First-principles data

- AlC₂V₅ in Immm: r2SCAN meta-GGA energy of the cheapest swap of two unlike atoms 1.73 eV
- chalcopyrite lithium indium telluride: r2SCAN meta-GGA energy of the cheapest swap of two unlike atoms 0.93 eV
- Cr₂Ni in P4₂/mnm: r2SCAN meta-GGA energy of the cheapest swap of two unlike atoms 0.21 eV
- Ga₂Te₃ (gallium(III) telluride) in Cc: r2SCAN+rVV10 (remark: another defect is cheaper) energy of the cheapest swap of two unlike atoms 2.42 eV
- ScTe₂ in Immm: r2SCAN+rVV10 energy of the cheapest swap of two unlike atoms 1.86 eV
- Ca₂OsSi₂ in C2/m: r2SCAN meta-GGA energy of the cheapest swap of two unlike atoms 2.01 eV
- Mg₃Mn₄Si₄ in Immm, elements: metals: r2SCAN meta-GGA energy of the cheapest swap of two unlike atoms 0.67 eV
- BFeV in P-62m: r2SCAN meta-GGA energy of the cheapest swap of two unlike atoms 1.42 eV